Computed values

| crystal | case | theory | remark | isotropic C-13 hyperfine coupling of the atom with the most spin (charge state 0) [MHz] |
|---|---|---|---|---|
| interstitial H defect in the near-interface region of a SiO2/4H-SiC(1-100) stack | 1.8 Å into the 4H-SiC from interface 2, bonded to 1 Si at charge +1, bonded to 1 Si at charge -1 | HSE06 | one site in one model; involves a charge that breaks a bond of the interface's own; the defect moves or rebonds away from this site; this method missed its lab check | 69.3 |